Simulation summary

## β-Si3N4(0001) with 6.0 NH2 and 6.0 NH per nm², Fe atom (in C4FeO4; bonded to 4 C, and to N of the surface) of the adsorbed product of the step Fe(CO)5 → Fe(CO)4* + CO, coverage 0.67 per nm²
r2SCAN+rVV10 results
remark: the product may have lower forms
shortest bond length Fe-C: 1.74 Å
longest bond length Fe-C: 1.79 Å
bond length Fe-N (to the surface): 2.09 Å
height above the adsorbate-free surface's top heavy atom: 2.0 Å

## elementary step SiCl2CH3* + * → CH3* + SiCl2* on W(110)
optB88-vdW//rev-vdW-DF2 results
remark: not checked against measurements
reaction energy (each species adsorbed separately): 0.09 eV

## CH3CC adsorbed on the Al/Cu-terminated (001) surface of η2-CuAl, indexed with b < c < a
r2SCAN+rVV10//rev-vdW-DF2 results
remark: the same calculation in rev-vdW-DF2 missed its lab check
formation energy (against CH4(g) and H2(g)): 4.33 eV

## bare Pd(111), surface Pd atom (bonded to H and 9 Pd; level with the adsorbate-free surface's top heavy atom; one of 3 alike) beside the adsorbed product of the step H2O → OH* + H* (H2O dissociates at a bond to H), coverage 0.95 per nm²
RPBE ΔSCF on r2SCAN+rVV10 geometries results
remark: the product may have lower forms
core-level Pd 3d5/2 binding energy (from the Fermi level, calibrated to one measured line): 335.04 eV
core-level Pd 3d5/2 binding-energy shift (relative to the substrate's own line): -0.05 eV

## InGaZnO4 (amorphous, surface OH: 6.9 nm⁻²), band of the bend of OH bonded to Ga and In (mixed with the W-F stretch of F bonded to W; the 4th highest in wavenumber of 4 such; one mode per cell) at the reacting site after the step O-H* + O-WF5* → (O)2WF4* + HF (earlier: WF6 binds at O-H and loses F as HF), 1.2 nm² per periodic cell
r2SCAN+rVV10 results
remark: such values missed their lab check in r2SCAN+rVV10; one small patch, and a learned potential made the glass; the product may have lower forms
harmonic wavenumber: 602 cm-1

## short-circuited Pt(111)/wurtzite Al0.67Sc0.33N(0001)/Pt(111) capacitor, film 8 cation layers thick, zigzag-chain ordering of the rarer cation, fcc Pt coherently strained to the film, abrupt monodomain model, top electrode's interface-facing metal layer fully substituted by W, P pointing toward the bottom interface
r2SCAN+rVV10 results
remark: not checked against measurements
out-of-plane electric field in the film (negative if it opposes the polarization): 9.1 MV/cm

## tetragonal strontium titanium trioxide, Ru-for-Ti substitution, charge +2, spin 1, about C1 symmetry, nucleus: O with 1 Ru at 1.87 Å, 1 Ti at 2.12 Å and 3 Sr at 2.71 to 2.81 Å, 1.87 Å from the atom with the most spin
r2SCAN on HSE06 geometries results
remark: some of the distortion may be the host's own; in a test radical the isotropic part was over 25% off the all-electron value
isotropic ¹⁷O hyperfine coupling a: -5.22 MHz
axial ¹⁷O hyperfine coupling b (A∥ = a + 2b): -9.22 MHz

## monoclinic hafnium(IV) oxide (P21/c), Ti–N defect pair (Ti_Hf–N_i), charge +2, C1 symmetry, local vibrational mode: the highest of 2
r2SCAN results
remark: its lab check passed, but had no case like this
harmonic wavenumber: 1097 cm-1
harmonic wavenumber (¹⁵N in place of ¹⁴N at the defect's N): 1075 cm-1

## monoclinic (P21/c) HfO2 where Al and Si occupy 12.5% and 6.25% of the cation sites and compensating vacancies occupy 3.12% of the O sites, unstressed, disorder represented by a single Hf26Al4Si2O62 quasirandom cell
HSE06 on r2SCAN+rVV10 geometries results
remark: not checked against measurements
theoretical band gap (counting any defect levels): 5.79 eV

## β-ZrF4(-111) slab, reaction Zr* + 4 F* + 3 HCOOH(g) → Zr vacancy + ZrF(HCOO)3(g) + 3 HF(g) at a top Zr atom (originally bonded to 6 F), 1.80 nm² slab cell
rev-vdW-DF2//r2SCAN+rVV10 results
remark: r2SCAN+rVV10 missed its lab check on which materials etch
overall reaction energy per atom removed: 2.75 eV

## TS2 for cleavage of the In–O bond of the In2O3 model cluster InCl2(H2O)-OIn(OH)2(H2O) by HCl in water, 3 further explicit waters, etchant at 1 mol/L, its parts already together, a path on which the metal first binds the new group; at this point: In-O breaks
B3LYP-D4/C-PCM results
In-O distance (bond to the leaving group): 3.097 Å
magnitude of the imaginary frequency: 79 cm-1

## gaseous Co(tmeda)(C2H5)Cl, tmeda: tetramethylethylenediamine
ωB97X-D3(BJ) results
dipole moment: 8.07 D

## low quartz (silicon(IV) oxide), Zr–Li defect pair (Zr_Si–Li_i), charge 0, spin 1/2, about C2 symmetry, nucleus: O with 2 Si at 1.61 Å, 3.39 Å from the atom with the most spin, mean of 2 alike
HSE06 results
isotropic ¹⁷O hyperfine coupling a: -18.1 MHz
axial ¹⁷O hyperfine coupling b (A∥ = a + 2b): -1.03 MHz
quadrupole coupling eQVzz/h of ¹⁷O: -5.52 MHz
field-gradient asymmetry η: 0.22
net spin on the atom (in its Voronoi cell): 0.028 electrons
net s spin on the atom (in its PAW sphere): 0.002 electrons

## wurtzite ZnO (P63mc), Ir on Zn's site, in its lowest form at each charge
r2SCAN results
remark: not checked against measurements
lowest principal value of the elastic dipole (positive if it expands the crystal) (charge +2, Fermi level at the valence band top): 7.3 eV
middle principal value of the elastic dipole (positive if it expands the crystal) (charge +2, Fermi level at the valence band top): 10.2 eV
highest principal value of the elastic dipole (positive if it expands the crystal) (charge +2, Fermi level at the valence band top): 15.9 eV

## aqueous conversion of [In(C3H7NO2)(OH)(H2O)4]²⁺ (octahedral, singlet, ligand bound by 1 carboxyl O, protonated at amine N) to [In(C3H7NO2)(OH)(H2O)5]²⁺ (pentagonal bipyramidal, singlet, ligand bound by 1 carboxyl O, protonated at amine N), balanced by liquid water; ligand, in any protonation state: L-alaninate
PBE0-D3(BJ)/SMD//B3LYP-D4 with no outer waters results
remark: not checked against measurements
standard Gibbs energy change at 25 °C: 27.8 kJ/mol

## zinc-blende ZnS (F-43m), Ni on Zn's site
r2SCAN results
distance from the Ni atom to its nearest neighbour, S (charge 0): 2.29 Å
displacement of the Ni atom from the lattice site (charge 0): 0.11 Å
distance from the Ni atom to its nearest neighbour, S (charge -1): 2.27 Å
displacement of the Ni atom from the lattice site (charge -1): 0.05 Å

## titanium(IV) oxide (P42/mnm), cleavage on the (101) plane, tetragonal rutile structure, split between adjacent oxygen planes spaced 0.97 Å apart
r2SCAN results
traction (at a rigid opening of 0.15 Å): 23.2 GPa
traction (at a rigid opening of 0.3 Å): 32.2 GPa
traction (at a rigid opening of 0.41 Å): 33.7 GPa
traction (at a rigid opening of 0.45 Å): 33.5 GPa
traction (at a rigid opening of 0.6 Å): 31.0 GPa
traction (at a rigid opening of 0.8 Å): 25.6 GPa

## gas-phase dissociation SnMe3(NMe2) → SnMe3 + NMe2
CCSD(T)//ωB97X-D3(BJ) results
remark: not checked against measurements
bond dissociation energy at 0 K: 2.83 eV

## monoclinic zirconium(IV) oxide, Zr self-interstitial, net spin moment: 0 μB for charge +2, 1 μB for charge +1
DD-r2SCAN results
transition level above valence band (+2/+1): 4.38 eV
transition level below conduction band (+2/+1): 1.63 eV

## OH-covered (0001) face of α-Al2O3 bearing 15.3 bridging OH groups per square nanometre, ordered monolayer of the silanetriol C6H7F9O3Si (O-H* + R-Si(OH)3 → O-Si(OH)2R* + H2O, R = 1H,1H,2H,2H-perfluorohexyl), coverage 2.56 molecules nm⁻², 1 per surface cell
BEEF-vdW on rev-vdW-DF2 geometries results
remark: not checked against measurements; the silanes aren't cross-linked
reaction energy per molecule (from the uncoated surface and the gas, negative if favourable): -0.43 eV

## In-Zn-O in the amorphous phase (In:Zn at. ratio 2:1), Zn atom (neighbours O at 1.95, 1.96, 2.01 and 2.07 Å; nearest metal Zn at 2.89 Å), non-defective cell, melt-quench realization 4
r2SCAN results
remark: not checked against measurements; a learned potential made the glass
initial-state Zn 1s binding-energy shift (relative to its element's mean in the defect-free film): 0.00 eV

## the reaction Mo(acac)2* → Mo(CH3C(O)CHC(CH2)O)(acac)* + H* on Mo(111), acac: acetylacetonate
optB88-vdW//rev-vdW-DF2 results
remark: this method puts whole depositions too far uphill
reaction energy (each species adsorbed separately): -0.26 eV

## O vacancy near the interface of a-Al2O3 on ML MoS2, 2.1 Å into the amorphous Al2O3 from interface 1, total charge +1, reaction: H in the O vacancy → the vacancy + H on a nearby anion
HSE06+D3(BJ) + transition-state theory with a kT/h prefactor results
remark: one path at one site in one model; an end point may not be fully relaxed; may include a change elsewhere in the stack; not checked against measurements
log10 of the zero-point-corrected forward rate per second (at 125 °C): -15.9
log10 of the zero-point-corrected forward rate per second (at 400 °C): -3.9
log10 of the zero-point-corrected reverse rate per second (at 125 °C): -4.7
log10 of the zero-point-corrected reverse rate per second (at 400 °C): 2.7

## wurtzite AlN (P63mc), Ir on Al's site, charge -2, spin 1, about C3v symmetry, nucleus: Al with 4 N at 1.82 to 1.91 Å, 3.48 Å from the atom with the most spin, mean of 3 alike
HSE06 results
remark: the isotropic part lacks core polarization
principal ²⁷Al hyperfine value (smallest in size): -1.90 MHz
principal ²⁷Al hyperfine value (middle in size): -2.68 MHz
principal ²⁷Al hyperfine value (largest in size): -3.05 MHz

## a single Ni adatom at a B step (with a triangular microfacet) of Hf(0001)
transition-state theory on r2SCAN+rVV10 with PBEsol's prefactor results
remark: this method missed its lab check on barriers; the program warned about an electronic state; the slab's magnetism may be an artefact
rate per path of hopping on the terrace (25 °C): 3.3e+09 s⁻¹
rate per path of hopping on the terrace (100 °C): 1.3e+10 s⁻¹
rate per path of hopping on the terrace (250 °C): 6e+10 s⁻¹

## gaseous Hf(NEtMe)2, name: bis(ethylmethylamido)hafnium
G0W0@ωB97X-D3(BJ)//ωB97X-D3(BJ) results
remark: not checked against measurements
binding energy of occupied level 1 (counted from the highest, with levels of like energy grouped): 6.0 eV
binding energy of occupied level 2 (counted from the highest, with levels of like energy grouped): 8.3 eV
binding energy of occupied level 3 (counted from the highest, with levels of like energy grouped): 8.7 eV
binding energy of occupied level 4 (counted from the highest, with levels of like energy grouped): 10.9 eV
binding energy of occupied level 5 (counted from the highest, with levels of like energy grouped): 11.4 eV
binding energy of occupied level 6 (counted from the highest, with levels of like energy grouped): 12.3 eV

## amorphous phase of In-Ga-Zn-O with 2:3:1 cation stoichiometry, O atom (bonded to 3 Ga; 3.09 Å from the defect) at an O vacancy with one H 2.1 Å away (charge -1; as H on metal; the missing O was bonded to 1 In and 2 Ga; the metals nearest to the vacant site are Ga at 1.6 Å, Ga at 1.6 Å, In at 2.3 Å, Ga at 3.5 Å and Ga at 3.8 Å)
LAK on r2SCAN geometries results
remark: such values missed their lab check; a learned potential made the glass; metals trap two of the electrons, and in HSE06 such forms are almost never as stable as charge +1
quadrupole coupling C_Q of ¹⁷O: 5.24 MHz

## O vacancy near the interface of orthorhombic HfO2(100) on amorphous SiO2, 5.0 Å into the amorphous SiO2 from interface 1, total charge 0, reaction: Si-Si + a free H atom → Si• + H-Si, or a bridge of H
LC-ωPBE results
remark: one path at one site in one model; an end point may not be fully relaxed; may include a change elsewhere in the stack; the path dips below its end; not checked against measurements
energy of the final state relative to the neutral site alone and a free H atom: -1.20 eV

## the reactant complex of the gas-phase abstraction Sc(Me-amd)Cp2 + OH → Sc(CH3NC(CH3)NCH2)Cp2 + H2O, doublet; Me-amd: N,N'-dimethylacetamidinate
PW6B95-D3(BJ)//ωB97X-D3(BJ) results
remark: not checked against measurements
enthalpy at 298 K relative to the separated reactants: -132.6 kJ/mol

## net reaction Ni(CO)4(g) + 2SiH3Cl(g) = NiSi(s) + SiH2Cl2(g) + 4CO(g) + 2H2(g)
r2SCAN+rVV10//rev-vdW-DF2 results
remark: this method missed its lab check, putting depositions too far uphill
electronic reaction energy: 1.73 eV
reaction free energy with each gas at 1 bar (200 °C): -0.90 eV
reaction free energy with each gas at 1 bar (300 °C): -1.39 eV
reaction free energy with each gas at 1 bar (400 °C): -1.89 eV

## H2 on H-covered, Si-terminated TiSi2(111) (C54 phase, H coverage 17.6 nm⁻²), slab cell with a surface area of 1.36 nm²
optB88-vdW//rev-vdW-DF2 results
remark: the same calculation in rev-vdW-DF2 missed its lab check on clean surfaces; the surface itself rearranges; the layer has a lower arrangement that the search missed; the search may have missed a lower arrangement of the layer; may include a further rebuilding of the surface
adsorption energy (negative if bound): -0.07 eV
change in adsorption energy from the clean surface (positive if weaker): 0.00 eV

## zinc-doped Hf0.5Zr0.5O2 in the polar Pca2_1 phase, Zn on 3.12% of cation sites with compensating V_O on 1.56% of O sites, Zr16Hf15ZnO63 SQS (one configuration), (001) film strained biaxially by 0%, collective polarization reversal, anions crossing the cation planes, Pbcm-mediated
PBEsol results
remark: the same calculation in r2SCAN+rVV10 missed its lab check; real films switch at far lower fields
intrinsic coercive field from the path's steepest slope (forward): 15.9 MV/cm
intrinsic coercive field from the path's steepest slope (backward): 15.9 MV/cm